MgO in #225, Ga substituting for Mg neighboring Ga substituting for Mg, charge -1, spin 1/2, about C2h symmetry, nucleus: Mg with 6 O at 2.07 to 2.12 Å, 4.23 Å from the atom with the most spin, mean of 2 alike by PBEsol on HSE06 geometries (remark: this charge is never the stable one) → quadrupole coupling eQVzz/h of ²⁵Mg -1.87 MHz, net spin on the atom (in its Voronoi cell) 0.004 electrons
Si(100)-(2×1) with the dangling bond of every dimer atom saturated by one F, C atom (bonded to 3 H and N; C-N 1.47 Å; one of 2 alike) of intact adsorbed Zr(NMe2)4, at a coverage of 0.85/nm² by HSE06 ΔSCF on r²SCAN+rVV10 geometries (remark: its lab check passed, but had no case like this; at best metastable, as a reacted form is lower) → core-level C 1s binding energy (from the vacuum level of the adsorbate-free surface, calibrated to one measured line) 291.59 eV
4H-SiC (P63mc) with V on 2.78% of the Si sites (1.3×10²¹ cm⁻³), periodic array of neutral dopants, site beside 4 C (quasi-cubic), at the undoped r2SCAN lattice, site symmetry m, no spin-orbit coupling by LAK on r²SCAN geometries (remark: not checked against measurements; another form is close in energy, and other methods may prefer it) → calculated mean energy of the third-lowest majority-spin impurity band in the gap (above the valence band edge) 2.81 eV, calculated bottom of the third-lowest majority-spin impurity band in the gap (above the valence band edge) 2.68 eV, calculated top of the third-lowest majority-spin impurity band in the gap (above the valence band edge) 3.10 eV, filling of the third-lowest majority-spin impurity band in the gap 0.0 %, share on V of the third-lowest majority-spin impurity band in the gap 57 %, share on V's neighbors of the third-lowest majority-spin impurity band in the gap 10 %
amorphous In2O3, In atom (bonded to 6 O; 2.97 Å from the defect) at an O vacancy (charge +2; the missing O was bonded to 3 In; nearest metals In at 2.2 Å, In at 2.4 Å, In at 2.6 Å, In at 3.0 Å and In at 3.4 Å) by LAK on r²SCAN geometries (remark: such values missed their lab check, which had only other elements; a learned potential made the glass) → quadrupole coupling C_Q of ¹¹⁵In -165 MHz
Ti occupying a Ru site at the coincidence-site-lattice Σ9 (221)[1-10] symmetric tilt boundary in CsCl-type RuAl, 0.80 nm² per solute atom by RPBE (remark: not checked against measurements) → segregation energy from a substitutional site in bulk RuAl (negative if bound) (most stable site) -0.89 eV
amorphous HfO2 with a surface fluorine density of 6.7 nm⁻², C atom (bonded to 3 H and C; C-C 1.53 Å) of intact adsorbed Ru(EtCp)2, at a coverage of 0.84/nm² by PBEsol ΔSCF on r²SCAN+rVV10 geometries (remark: its lab check passed, but had no case like this; one small patch, and a learned potential made the glass; the surface is metastable, as it has a lower form) → core-level C 1s binding energy (from the vacuum level of the adsorbate-free surface, calibrated to one measured line) 290.23 eV
SiMe3(NMe2) adsorbed on hydroxylated monoclinic ZrO2(001), with 7.5 bridging OH per nm², coverage 0.93 per nm², intact by ωB97M-V//r²SCAN+rVV10 (remark: not checked against measurements) → adsorption energy (negative if bound) -0.94 eV
one hydrogen atom introduced into the amorphous Ta50C25N25 structure, averaged over supercells, no ZPE correction by RPBE on rescaled r²SCAN geometries (remark: not checked against measurements; a cell of the glass isn't fully settled; a learned potential made the glass) → solution energy at the most stable site (per atom, from H2 gas) -0.29 eV
otherwise clean InAs(001)-β2(2×4), reaction Cl* + H* → HCl(g) (recombinative desorption) at a threefold atom at the trench's edge and the dimer atom that it bears (In-Cl and As-H), 2.96 nm² cell by transition-state theory on HSE06-D3(BJ)//r²SCAN+rVV10 (remark: r2SCAN+rVV10 missed its lab check on barriers; the products lie above the transition state) → log10 of the rate constant of crossing the barrier in s⁻¹ (400 °C) 4.8, log10 of the rate constant of crossing the barrier in s⁻¹ (550 °C) 6.3, log10 of the rate constant of crossing the barrier in s⁻¹ (700 °C) 7.3
w-Zn0.67Mg0.33O:Be with Be at 4.17% of cation sites, zero stress, one Zn30Mg16Be2O48 SQS supercell, coherent switching path through the planar layered-hexagonal structure by r²SCAN (remark: not checked against measurements) → switching barrier 69.6 meV per formula unit, energy of the reversed state relative to the start, with the dopants left in place -1.0 meV per formula unit, spontaneous polarization (half the charge switched along c) 83.3 μC/cm²
an extra Zr atom in amorphous Ni55W45, relaxed from the largest voids, mean over sites by RPBE on r²SCAN geometries (remark: not checked against measurements; a learned potential made the glass; other atoms move most in some hops) → solution energy at the easiest hop's saddle (against bulk Zr) 2.35 eV
reaction SiH3Cl* → SiH2Cl* + H* on Si-terminated IrSi(011) (axes b < a < c) precovered with 10.2 F per nm², lateral cell area: 1.57 nm² by harmonic transition-state theory on rev-vdW-DF2 (remark: this method missed its lab check on clean surfaces' barriers; the surface itself rearranges; the layer rearranges into a lower form than its reference; an adsorbed state may be short-lived; it may split as it lands; the layer has a lower arrangement that the search missed; the saddle has no imaginary mode on a rigid slab; counts from the reactant's rearranged layer; the top may be too high, as its layer is in a higher form than the reactant's; the search may have missed a lower arrangement of the layer; may include a further rebuilding of the surface; DFT didn't follow the whole path; may be too fast, as any rise to the separated fragments isn't counted) → log10 of the forward rate constant in s⁻¹ (200 °C) 9.3, log10 of the forward rate constant in s⁻¹ (300 °C) 9.8, log10 of the forward rate constant in s⁻¹ (400 °C) 10.1
bare low-quartz SiO2(0001) closed by Si-O-Si bridges, band of the antisymmetric Si-O stretch of O bonded to two Si (one mode per cell) at the reacting site after the step SiMe3(NMe2) → SiMe3* + NMe2*, A_cell = 1.4 nm² by r²SCAN+rVV10 (remark: not checked against measurements; the product may have lower forms) → infrared intensity (per cell, field normal to the surface) 190 km/mol
rock salt-type Al0.67Sc0.33N:Zn,Ti (8.33% Zn, 8.33% Ti, relative to all cations), fully relaxed, single Al24Sc16Ti4Zn4N48 SQS by HSE06 on r²SCAN+rVV10 geometries (remark: the same calculation in r2SCAN+rVV10 missed its lab check) → energy relative to the wurtzite phase 71.0 meV per formula unit
a-InZnO (In:Zn = 1:5), H atom (neighbours Zn at 1.71 Å (which has 4 O), In at 1.90 Å (4 O); nearest O at 2.39 and 2.54 Å) at interstitial H (charge -1; as H on metal; nearest metals Zn at 1.7 Å, In at 1.9 Å, In at 2.8 Å, Zn at 2.8 Å and Zn at 2.9 Å) by r²SCAN (remark: such values missed their lab check, which had only other elements; a learned potential made the glass; usually not the lowest form at this charge) → quadrupole coupling C_Q of ²H 0.057 MHz, field-gradient asymmetry η 0.23
reaction of the OH⁻ anion with In(OH)2(H2O)–PH2 (model compound for InP) that cleaves the In–P linkage in water, 1 extra explicit H2O, etchant concentration 1 mol/L, hydrolytic mechanism by DLPNO-CCSD(T)/CBS//B3LYP-D4 plus ωB97M-V/SMD solvation (remark: this method missed its lab check; the change with temperature is unreliable; the metal has fewer neighbors than in many solids, so may react far more easily than its film; the metal may hold too few waters; with so few waters the barrier may be far off; ωB97M-V's barriers on metals are below measured ones) → log10 of the Eyring rate per bond in s⁻¹ (80 °C, 1 mol/L of etchant) -2.7
amorphous Si3N4 with surface NH2 (4.3 nm⁻²) and NH (4.3 nm⁻²), band of the antisymmetric Si-N stretch of N bonded to Hf and three Si (the higher in wavenumber of 2 such; 2 modes per cell) at the reacting site after the step N-H* + HfCl4 → N-HfCl3* + HCl, A_cell = 1.2 nm² by rev-vdW-DF2 (remark: such values missed their lab check in r2SCAN+rVV10; one small patch, and a learned potential made the glass; the product may have lower forms) → harmonic wavenumber (intensity-weighted mean) 852 cm-1
O-site-doped In2O3 (Ia-3) with [Se]/([Se] + [O]) = 2.08% (9.5×10²⁰ cm⁻³), periodically repeated neutral dopants, lattice constants fixed at the undoped r2SCAN values, no SOC by LAK on r²SCAN geometries (remark: not checked against measurements) → calculated mean energy of the lowest impurity band in the gap (above the valence band edge) 0.34 eV, calculated bottom of the lowest impurity band in the gap (above the valence band edge) 0.20 eV, calculated top of the lowest impurity band in the gap (above the valence band edge) 0.50 eV, filling of the lowest impurity band in the gap 100 %, share on Se of the lowest impurity band in the gap 25 %, share on Se's neighbors of the lowest impurity band in the gap 9 %
BiSbTe3 in #10, In substituting for Sb, alloy with ordered site occupancies by HSE → distance from the In atom to its nearest neighbour, Te (charge 0) 2.94 Å, displacement of the In atom from the lattice site (charge 0) 0.04 Å, distance from the In atom to its nearest neighbour, Te (charge -2) 3.17 Å, displacement of the In atom from the lattice site (charge -2) 0.04 Å
Hf0.5Zr0.5O2 (orthorhombic, (100) orientation) on SiO2 (amorphous), O atom (bonded to 2 Hf at 2.12 to 2.19 Å and 2 Zr at 2.14 to 2.29 Å; 2.4 Å from the defect's centre; 5.1 Å into the orthorhombic Hf0.5Zr0.5O2 from the interface) at an O vacancy (charge 0; 5.9 Å into the orthorhombic Hf0.5Zr0.5O2 from the interface) in a stack by r²SCAN ΔSCF on HSE06 geometries (remark: atoms' shifts narrowly missed their lab check; one small model of the interface; the alloy is an ordered stand-in) → core-level O 1s binding-energy shift (relative to the mean line inside the orthorhombic Hf0.5Zr0.5O2 without the defect) 0.25 eV
antiparallel bilayer CdI2-type CaBr2, sliding AbC AcB → AbC BaC, stacking notation starts at the bottom, capitals mark anions by LDA (remark: not checked against measurements) → 2D elastic constant C11 of one layer 23.2 N/m, 2D elastic constant C12 of one layer 4.5 N/m
Rh(η4-C4H6)Cp/purge/O2/purge sequence for thermal ALD of Rh on Rh(100), doses: 10 Pa for 2 s then 100 Pa for 10 s, with 5 s purges by a mean-field microkinetic model on r²SCAN+rVV10//rev-vdW-DF2 (worse than guessing on published processes) (remark: this model missed its lab check; the precursor already loosens a ligand as it lands; the model has no sink for the precursor's carbon, so any that stays limits growth; saturation is unsure, as dense layers rebuild the surface) → lowest temperature of the ALD window (scanned from 50 to 400 °C) 175 °C
Co(acac)3 adsorbed on Si-terminated CoSi2(111) precovered with 2.0 acac per nm², 1.49 nm² cell, acac: acetylacetonate by optB88-vdW//rev-vdW-DF2 (remark: the same calculation in rev-vdW-DF2 missed its lab check on clean surfaces) → adsorption energy (negative if bound) -1.30 eV
a-InGaO (In:Ga = 1:1), O atom (bonded to 2 In and 1 Ga at 1.82 to 2.23 Å), defect-free quenched configuration #7 by r²SCAN (remark: such values missed their lab check; a learned potential made the glass; the sign means little, as η is near 1) → quadrupole coupling C_Q of ¹⁷O -5.23 MHz, field-gradient asymmetry η 0.94
cyclo[C(CH3)CH2CH2CH2CH2]* + * → cyclo[C(CH3)CH2CH2CH2CH]* + H* on HfN(100) (Hf/N-terminated) by r²SCAN+rVV10//rev-vdW-DF2 (remark: not checked against measurements) → reaction energy (each species adsorbed separately) -0.05 eV
adsorbed AlI3 on the Al-terminated (001) surface of θ-CuAl2 with a 1-dimethylamino-2-propoxide (dmap) precoverage of 2.2 per nm², 1.83 nm² cell, dmap: 1-dimethylamino-2-propoxide by r²SCAN+rVV10//rev-vdW-DF2 (remark: the same calculation in rev-vdW-DF2 missed its lab check on clean surfaces; the surface itself rearranges; an adsorbed state may be short-lived; the clean surface's cell may differ in width) → change in adsorption energy from the clean surface (positive if weaker) -0.15 eV
CH3CH2I* dissociating into CH2CH2I* and H* on Mo (110) precovered with 1.1 methylbenzene per square nanometre, lateral cell area: 1.75 nm² by r²SCAN+rVV10//rev-vdW-DF2 (remark: the same calculation in rev-vdW-DF2 missed its lab check on clean surfaces' barriers; the path may rise further; any barrier to entering the layer is left out; only an estimate, as no saddle converged; further bonds break past the saddle) → energy of the transition state relative to the gas-phase reactant -1.34 eV
hydroxylated hexagonal La2O3(0001) with a surface OH concentration of 10.0 × 10¹⁴ cm⁻², Ta atom (in Cl4Ta; bonded to 4 Cl, and to O of the surface) of the adsorbed product of the step O-H* + TaCl5 → O-TaCl4* + HCl, at a coverage of 0.83/nm² by PBEsol ΔSCF on r²SCAN+rVV10 geometries (remark: not checked against measurements; one of several forms of this termination; the surface is metastable, as it has a lower form; the product may have lower forms; a little less sure, as it converged slowly; less sure for a transition metal in a compound) → core-level Ta 4f7/2 binding-energy shift (relative to Ta bonded to 5 Cl in gaseous TaCl5) -2.74 eV
aqueous oxidation of the Si-Si bond of SiF3-SiH3 (a silicon cluster model) by peracetic acid with HF, microsolvated by 3 additional waters, 1 M etchant with its components preassociated, oxidation via a stepwise route by ωB97M-V/C-PCM//B3LYP-D4 (remark: this method missed its lab check) → Gibbs energy of the reactant complex relative to the separated reactants (25 °C) 25.4 kJ/mol, Gibbs energy of the first transition state relative to the separated reactants (Si-O forms and 3 H transfers, 25 °C) 41.0 kJ/mol, Gibbs energy of the intermediate relative to the separated reactants (adduct, 25 °C) 43.4 kJ/mol, Gibbs energy of the second transition state relative to the separated reactants (Si-O forms, Si-Si breaks and O-O breaks, 25 °C) 60.1 kJ/mol, Gibbs energy of the product complex relative to the separated reactants (25 °C) -536.2 kJ/mol
β-phase ZrF4(100), ligand transfer F* + Al(CH3)2(OCH3) → OCH3* + AlF(CH3)2, which hands OCH3 to a top Zr atom (originally bonded to 6 F), A = 1.54 nm² per surface cell by r²SCAN+rVV10 (remark: this method missed its lab check on barriers; a higher saddle may lie on the way; a lower path may exist; a more strongly bound state lies off this path) → overall barrier (largest rise from any state to a later one, desorption included) 1.89 eV
Eu-doped monoclinic Hf0.5Zr0.5O2 (P21/c) with Eu on 6.25% of cation sites and charge-compensating vacancies on 1.56% of O sites, fully relaxed, single Hf15Zr15Eu2O63 SQS by HSE06 on r²SCAN+rVV10 geometries (remark: not checked against measurements; 4f levels left out) → calculated band gap (counting any defect levels) 5.08 eV
Y+W co-substituted HfO2 with the tetragonal P42/nmc structure (cation-site fractions: 6.25% Y, 3.12% W), fully relaxed, single Hf29Y2WO64 SQS by r²SCAN (remark: not checked against measurements) → shortest edge of the pseudocubic cell 5.081 Å, middle edge of the pseudocubic cell 5.086 Å, longest edge of the pseudocubic cell 5.223 Å